DFT results

alpha-quartz SiO2 [P3221], vacancy of O next to interstitial H, net spin 0 μB at charge +1 and 1 μB at charge 0 by DD-r2SCAN (remark: one charge is never the lowest (negative U); such values missed their lab check) -> vertical absorption energy for exciting an electron from the defect at charge 0 to the conduction band 6.83 eV, vertical emission energy for radiative hole capture at charge state 0 3.75 eV
zinc-blende GaAs [F-43m], vacancy of As next to interstitial H, net spin 0 μB at charge 0 and 1 μB at charge -1, in a metastable form at charge 0 and -1 by r²SCAN (remark: one charge is never the lowest (negative U); such energies were too low in their lab check) -> vertical absorption energy for exciting an electron from the defect at charge -1 to the conduction band 0.38 eV, vertical emission energy for radiative hole capture at charge state -1 0.58 eV
sinoite (disilicon dinitride oxide), Sb(Si) defect, spin magnetic moments of 0 and 1 μB in charge states -1 and -2, respectively by HISS (remark: one charge is never the lowest (negative U); the same atoms are lower as another defect; such values missed their lab check) -> vertical absorption energy for exciting an electron from the defect at charge -2 to the conduction band 2.73 eV, vertical emission energy for radiative hole capture at charge state -2 4.70 eV
ordered Hf₀.₅Zr₀.₅O₂ [Pc], Si(Hf) defect, spin state with total moment 0 μB for defect charge 0 and 1 μB for defect charge -1, metastable form of the defect at charge -1 by r²SCAN (remark: it has rearranged away from the named sites; such energies were too low in their lab check) -> vertical absorption energy for exciting an electron from the defect at charge -1 to the conduction band 1.04 eV
bixbyite diindium trioxide [Ia3̄], Nᵢ defect, spin state with total moment 1 μB for defect charge +4 and 0 μB for defect charge +3, metastable form of the defect at charge +3 by HISS (remark: the same atoms are lower as another defect; the host also self-traps holes; such values missed their lab check) -> vertical absorption energy for exciting a valence band electron to the defect at charge +4 2.93 eV
zircon (ZrSiO₄), F(O) defect, spin state with total moment 1 μB for defect charge 0 and 0 μB for defect charge -1, metastable form of the defect at charge 0 by HISS (remark: one charge is never the lowest (negative U); such values missed their lab check) -> vertical absorption energy for exciting an electron from the defect at charge -1 to the conduction band 3.94 eV, vertical emission energy for radiative hole capture at charge state -1 3.47 eV, vertical absorption energy for exciting a valence band electron to the defect at charge 0 7.38 eV
Si (elemental silicon), nearest-neighbor Nᵢ–Oᵢ pair, spin magnetic moments of 1 and 0 μB in charge states 0 and -1, respectively by r²SCAN (remark: one charge is never the lowest (negative U); such energies were too low in their lab check) -> vertical absorption energy for exciting an electron from the defect at charge -1 to the conduction band 0.19 eV, vertical emission energy for radiative hole capture at charge state -1 0.58 eV
monoclinic zirconium(IV) oxide, Au(Zr) defect, spin magnetic moments of 0 and 1 μB in charge states +1 and 0, respectively by HISS (remark: one charge is never the lowest (negative U); the host also self-traps holes; such values missed their lab check) -> vertical absorption energy for exciting a valence band electron to the defect at charge +1 5.06 eV